First-principles data

an YbPb(101) slab [P4/mmm] (8.3 Å film) was studied in r2SCAN+D3(BJ) (remark: doubtful), where its density of states within about 0.2 eV of the Fermi energy equals 0.322 states/eV per atom.
a UGe3(111) slab [Pm-3m] (4.8 Å film) was studied in mBEEF, where its density of states within about 0.2 eV of the Fermi energy equals 2.369 states/eV per atom.
Within HSE06, a TaRuRhGe(100) slab [I-4m2] (4.0 Å film) is found to have a density of states within about 0.2 eV of the Fermi energy of 0.443 states/eV per atom.
a ZrTaC2(001) slab [P4/nmm] (9.1 Å film) was studied in r2SCAN+SOC, where its density of states within about 0.2 eV of the Fermi energy equals 0.264 states/eV per atom.
a BaMg2AuAg(100) slab [I4mm] (6.7 Å film) was studied in PBEsol, where its density of states within about 0.2 eV of the Fermi energy equals 0.512 states/eV per atom.
Within PBEsol, a Ti2VSi2(100) slab [P4/mbm] (6.4 Å film) is found to have a density of states within about 0.2 eV of the Fermi energy of 0.924 states/eV per atom, a near-E_F spin polarization of -4.58 % and a largest on-site spin moment of 1.071 μB.
Within PBEsol+SOC, MgTbNi [Cmcm] is found to have a density of states within about 0.2 eV of the Fermi energy of 3.086 states/eV per atom, a largest on-site spin moment of 5.737 μB and a largest magnitude of the atomic orbital moment μ_L of 1.689 μB.
a FeSeO(010) slab [P21/c] (5.2 Å film) was studied in PBEsol, where its density of states within about 0.2 eV of the Fermi energy equals 0.740 states/eV per atom, its near-E_F spin polarization equals 9.65 % and its largest on-site spin moment equals 1.516 μB.
a CaZnAl(100) slab [Imm2] (4.5 Å film) was studied in BLYP (remark: doubtful), where its density of states within about 0.2 eV of the Fermi energy equals 0.615 states/eV per atom.
Within PBEsol, a Ti3Nb3GeSi2(10-10) slab [P-62m] (11.8 Å film) is found to have a density of states within about 0.2 eV of the Fermi energy of 0.869 states/eV per atom.
a SrZn2(11-20) slab [P6/mmm] (11.1 Å film) was studied in HSE06, where its density of states within about 0.2 eV of the Fermi energy equals 0.591 states/eV per atom.
a MgYPd4Sn2(10-10) slab [R-3m] (6.7 Å film) was studied in HSE06, where its density of states within about 0.2 eV of the Fermi energy equals 0.383 states/eV per atom.
Within MS0, a (10-10) surface slab of Y2Pt4InAl (about 8 Å thick, with Ag for the outermost Pt) is found to have a density of states within about 0.2 eV of the Fermi energy of 0.559 states/eV per atom.
a RhAl8(001) slab [I4/mmm] (7.9 Å film) was studied in HSE06 (remark: doubtful), where its density of states within about 0.2 eV of the Fermi energy equals 0.290 states/eV per atom.
The (0001) surface of Ag3Zn3In [P63/m] (11.6 Å film) was studied in HSE06, where its density of states within about 0.2 eV of the Fermi energy equals 0.232 states/eV per atom.
a PtNi2(100) slab [C2/m] (15.4 Å film) was studied in LDA, where its density of states within about 0.2 eV of the Fermi energy equals 1.765 states/eV per atom, its near-E_F spin polarization equals -64.71 % and its largest on-site spin moment equals 0.831 μB.